{"formula": "InNb5", "sg": "P4/mmm, tetragonal", "case": "+3.6% (001) biaxial strain, out-of-plane dimension fixed", "xc": "PET-OMat-S (machine-learned potential)", "lowest zone-center optical phonon frequency (negative if imaginary) [cm⁻¹]": 64.15}
{"formula": "YMg2", "sg": "I4/mmm, tetragonal", "xc": "GGA-PBEsol", "lowest zone-center optical phonon frequency (negative if imaginary) [cm⁻¹]": 155.8, "phonon resistivity ρph perpendicular to c at T = 300 K [μΩ·cm]": 20.02, "ρph(300 K) along c [μΩ·cm]": 30.55, "electron-phonon coupling parameter": 0.412, "electronic mean free path ℓ at 300 K [nm]": 5.563}
{"formula": "Te", "sg": "P3121, trigonal", "case": "+1% strain along [0001], no Poisson relaxation", "xc": "PET-OMat-S (machine-learned potential)", "lowest zone-center optical phonon frequency (negative if imaginary) [cm⁻¹]": 76.61}
{"formula": "AlGa3La", "sg": "I4mm, tetragonal", "xc": "GGA-PBEsol", "lowest zone-center optical phonon frequency (negative if imaginary) [cm⁻¹]": 59.01, "phonon resistivity ρph perpendicular to c at T = 300 K [μΩ·cm]": 19.84, "ρph(300 K) along c [μΩ·cm]": 57.12, "electron-phonon coupling parameter": 0.505, "electronic mean free path ℓ at 300 K [nm]": 6.836}
{"formula": "Mg6S5Se", "sg": "P-3m1", "xc": "MACE-MPA-0 (machine-learned potential)", "lowest zone-center optical phonon frequency (negative if imaginary) [cm⁻¹]": 63.57}
{"formula": "InLiSeS", "sg": "I212121, orthorhombic", "xc": "SevenNet-l3i5 (machine-learned potential)", "lowest zone-center optical phonon frequency (negative if imaginary) [cm⁻¹]": 74.58}
{"formula": "SrPdO3", "sg": "C2/m", "xc": "MACE-MPA-0 (machine-learned potential)", "lowest zone-center optical phonon frequency (negative if imaginary) [cm⁻¹]": 43.67}
{"formula": "NaO3", "sg": "P21, monoclinic", "case": "-0.5% [001] uniaxial strain", "xc": "PET-OMat-S (machine-learned potential)", "lowest zone-center optical phonon frequency (negative if imaginary) [cm⁻¹]": 87.00}
{"formula": "Li2BaBiP", "sg": "I4mm", "xc": "GGA-PBEsol", "lowest zone-center optical phonon frequency (negative if imaginary) [cm⁻¹]": 44.43}
{"formula": "RhYTe", "sg": "F-43m, cubic", "xc": "GGA-PBEsol", "lowest zone-center optical phonon frequency (negative if imaginary) [cm⁻¹]": 146.0}
{"formula": "PtNiMoTa", "sg": "Pmmm, orthorhombic", "xc": "GGA-PBEsol", "lowest zone-center optical phonon frequency (negative if imaginary) [cm⁻¹]": 124.8}
{"formula": "TiMgF6", "sg": "R-3, rhombohedral", "xc": "GGA-PBEsol", "remark": "doubtful: this method may have relaxed the cell to another structure than the given one", "lowest zone-center optical phonon frequency (negative if imaginary) [cm⁻¹]": 14.27}
{"formula": "NbCo2Cu", "sg": "Fm-3m", "case": "+1.5% biaxial strain in the (001) plane", "xc": "GGA-PBEsol", "lowest zone-center optical phonon frequency (negative if imaginary) [cm⁻¹]": 202.6}
{"formula": "BN", "sg": "Fmm2", "case": "+1% biaxial strain in the (010) plane", "xc": "rev-vdW-DF2", "lowest zone-center optical phonon frequency (negative if imaginary) [cm⁻¹]": 748.4}
{"formula": "D022 Pd3Nb", "case": "-1.5% (110) biaxial strain", "xc": "r²SCAN", "lowest zone-center optical phonon frequency (negative if imaginary) [cm⁻¹]": 146.8}
{"formula": "NiSn", "sg": "P63/mmc", "xc": "PET-MAD-S 1.6 (machine-learned potential)", "lowest zone-center optical phonon frequency (negative if imaginary) [cm⁻¹]": 135.0}
{"formula": "Sc3RhAl3Si2", "sg": "P-62m", "xc": "GGA-PBEsol", "lowest zone-center optical phonon frequency (negative if imaginary) [cm⁻¹]": 164.1, "phonon resistivity ρph perpendicular to c at T = 300 K [μΩ·cm]": 36.94, "ρph(300 K) along c [μΩ·cm]": 41.41, "electron-phonon coupling parameter": 0.258, "electronic mean free path ℓ at 300 K [nm]": 8.447}
{"formula": "SnY2S", "sg": "R-3m, rhombohedral", "xc": "GGA-PBEsol", "lowest zone-center optical phonon frequency (negative if imaginary) [cm⁻¹]": 97.85}
{"formula": "Rb3CsTeHI", "sg": "Imm2, orthorhombic", "case": "strained +4.5% in shear between [100] and [010]", "xc": "GGA-PBEsol", "lowest zone-center optical phonon frequency (negative if imaginary) [cm⁻¹]": 25.08, "⟨ε∞⟩": 3.574, "long-wavelength refractive index n∞ averaged over polarisation directions": 1.891}
{"formula": "ordered In0.75Ga0.25As0.25P0.25Sb0.5", "sg": "Cm, monoclinic", "xc": "BEEF-vdW", "lowest zone-center optical phonon frequency (negative if imaginary) [cm⁻¹]": 35.22}
{"formula": "SnScBa", "sg": "P4/nmm, tetragonal", "xc": "GGA-PBEsol", "lowest zone-center optical phonon frequency (negative if imaginary) [cm⁻¹]": 68.75, "phonon resistivity ρph perpendicular to c at T = 300 K [μΩ·cm]": 94.85, "ρph(300 K) along c [μΩ·cm]": 68.11, "electron-phonon coupling parameter": 0.388, "electronic mean free path ℓ at 300 K [nm]": 2.844}
{"formula": "ZrSrSO6", "sg": "P312, trigonal", "case": "strained +2.4% in shear between [11-20] and [0001]", "xc": "GGA-PBEsol", "lowest zone-center optical phonon frequency (negative if imaginary) [cm⁻¹]": 42.14, "⟨ε∞⟩": 3.764, "long-wavelength refractive index n∞ averaged over polarisation directions": 1.940}
{"formula": "AgSr2LiO4", "sg": "P4/mmm, tetragonal", "case": "+3% strain along [001], no Poisson relaxation", "xc": "MACE-MPA-0+D3(BJ) (machine-learned potential)", "lowest zone-center optical phonon frequency (negative if imaginary) [cm⁻¹]": 81.40}
{"formula": "Rb2PdF3Br", "sg": "Amm2", "xc": "GGA-PBEsol", "lowest zone-center optical phonon frequency (negative if imaginary) [cm⁻¹]": 48.81, "⟨ε∞⟩": 2.805, "long-wavelength refractive index n∞ averaged over polarisation directions": 1.675}
{"formula": "Ag3Fe3O4", "sg": "R-3m, rhombohedral", "xc": "r²SCAN", "remark": "not the ground state", "lowest zone-center optical phonon frequency (negative if imaginary) [cm⁻¹]": 30.76}
{"formula": "Sr2CuZn", "sg": "R3m", "case": "+3.6% uniaxial strain along [11-20], other dimensions held", "xc": "GGA-PBEsol", "lowest zone-center optical phonon frequency (negative if imaginary) [cm⁻¹]": 65.45}
{"formula": "trigonal Se", "case": "under 6 GPa pressure", "xc": "r2SCAN+D3(BJ)", "lowest zone-center optical phonon frequency (negative if imaginary) [cm⁻¹]": 147.3}
{"formula": "Sb2Se2Te", "sg": "R3m, rhombohedral", "case": "+1.2% [1-100] uniaxial strain", "xc": "SevenNet-l3i5+D3(BJ) (machine-learned potential)", "lowest zone-center optical phonon frequency (negative if imaginary) [cm⁻¹]": 41.03}
{"formula": "tetragonal TiPbO3", "sg": "P4mm, tetragonal", "xc": "GGA-PBEsol", "lowest zone-center optical phonon frequency (negative if imaginary) [cm⁻¹]": 93.58, "κl,avg (300 K) [W m-1 K-1]": 4.929, "κL perpendicular to c at 300 K [W m-1 K-1]": 5.660, "direction-averaged lattice contribution to the thermal conductivity at 300 K with every element isotopically pure [W m-1 K-1]": 4.939, "lab value": "thermal conductivity = 2 W/(m K) (single crystal)"}
{"formula": "YSc2In3", "sg": "P4/mmm", "xc": "GGA-PBEsol", "lowest zone-center optical phonon frequency (negative if imaginary) [cm⁻¹]": 79.90, "phonon resistivity ρph perpendicular to c at T = 300 K [μΩ·cm]": 36.92, "ρph(300 K) along c [μΩ·cm]": 50.54, "electron-phonon coupling parameter": 0.216, "electronic mean free path ℓ at 300 K [nm]": 7.299}
{"formula": "Hg4Zn2STe5", "sg": "P3m1, trigonal", "xc": "r²SCAN", "lowest zone-center optical phonon frequency (negative if imaginary) [cm⁻¹]": 14.48}
{"formula": "InAu4Ni", "sg": "P4/mmm, tetragonal", "case": "at the lattice parameters of NiAu4Ag", "xc": "GGA-PBEsol", "lowest zone-center optical phonon frequency (negative if imaginary) [cm⁻¹]": 41.33}